First-principles data

| Crystal | Space group | Case | Functional | Remark | Result |
|---|---|---|---|---|---|
| solid Ru(C11H19Si)2 (C11H19Si has SMILES CC(C)(C)[Si](C)(C)[c-]1cccc1) | - | molecular crystal, space group Pbcn, 4 formula units per primitive cell, hypothetical packing copied from the Fe analogue | rev-vdW-DF2 | - | density ρ 1.324 g/cm3; smallest of the lattice parameters a, b and c 7.235 Å; intermediate lattice parameter 12.010 Å; largest lattice constant 26.553 Å |
| Ce-doped monoclinic HfO₂ (P21/c) with 12.5% of cation sites substituted | - | on a (001) polar-phase template at 0% epitaxial strain, in its own energetically favored orientation, one Hf₂₈Ce₄O₆₄ quasirandom configuration | r2SCAN+rVV10 | - | density ρ 9.754 g/cm3; ω_eff of the polar phonons 331 cm-1 |
| amorphous ZrO2 | - | over 5 cells of 108 atoms | r2SCAN+rVV10 | a learned potential made the glass | density 5.53 g/cm³ |
| TaN | P6̄m2 | randomly distributed N vacancies, concentration 12% on the nitrogen sublattice, 5.9 per 100 sites overall | PBEsol | - | density ρ 15.2 g/cm3; volume dilatation referred to a perfect lattice of as many sites (uncertain by no less than 0.5 percentage points) -0.3 % |
| cadmium-doped wurtzite ZnO (41.7% of cation sites) | - | stress-free, Zn₂₈Cd₂₀O₄₈ SQS supercell, one configuration | r2SCAN+rVV10 | - | density ρ 6.287 g/cm3 |
| lutetium-doped wurtzite AlN (33.3% of cation sites) | - | (0001) film, +2% biaxial strain, one Al₃₂Lu₁₆N₄₈ SQS | r2SCAN+rVV10 | - | density ρ 6.081 g/cm3; ω_eff,⊥ of the polar phonons (⊥ c) 557 cm-1; effective polar optical phonon frequency parallel to the c axis 449 cm-1 |
| monoclinic P21/c HfO₂ co-doped with Y (6.25%) and Ta (6.25%) on the cation sublattice | - | on a (001) polar-phase template at +2% epitaxial strain, in its own energetically favored orientation, one Hf₂₈Y₂Ta₂O₆₄ quasirandom configuration | r2SCAN+rVV10 | - | density ρ 9.829 g/cm3; ω_eff of the polar phonons 340 cm-1 |
| wurtzite AlN with In on 25% of the cation sites, with the dopants confined to every second basal plane | - | stress-free, Al36In12N48 cell | r2SCAN+rVV10 | - | density ρ 4.526 g/cm3; ω_eff,⊥ of the polar phonons (⊥ c) 598 cm-1; effective polar optical phonon frequency parallel to the c axis 587 cm-1 |
| amorphous Ta75Si25 | - | - | r²SCAN | not checked against measurements; a learned potential made the glass | density 13.92 g/cm³; rough bulk modulus 210 GPa |
| RhF₆(s) | - | molecular crystal, space group Pnma, 4 formula units per primitive cell, hypothetical packing copied from the Ir analogue | rev-vdW-DF2 | - | density ρ 3.601 g/cm3; smallest of the lattice parameters a, b and c 4.985 Å; intermediate lattice parameter 8.564 Å; largest lattice constant 9.371 Å; lowest non-acoustic phonon frequency at the Gamma point 28 cm-1 |
| scandium-doped wurtzite GaN (41.7% of cation sites) | - | (0001) film, 0% biaxial strain, one Ga₂₈Sc₂₀N₄₈ SQS | r2SCAN+rVV10 | - | density ρ 4.890 g/cm3; ω_eff,⊥ of the polar phonons (⊥ c) 537 cm-1; effective polar optical phonon frequency parallel to the c axis 457 cm-1 |